{"formula": "intermetallic RhNiAl2", "sg": "P4/mmm", "case": "under uniaxial strain of +1.2% in the [001] direction", "xc": "WC", "DOS within ~0.2 eV of E_F [states/eV per atom]": 0.428, "average electron speed at the Fermi level [10⁵ m/s]": 4.635}